crystal; case; theory; remark; reaction energy of formation from gaseous H₂ [eV]; coverage-induced change in adsorption energy from the clean surface (positive if weaker) [eV]
H/RuAl(100) (adatom, Al-terminated surface, preadsorbed CH₃ at 7.4 nm⁻²); slab area 1.07 × 10⁻¹⁴ cm² per cell; RPBE//rev-vdW-DF2; the same calculation in rev-vdW-DF2 missed its lab check on clean surfaces; -0.21; -0.04